TM run on tetragonal TbIr2Ge2 (P4/nmm) finished: calculated Eg = 0.0 eV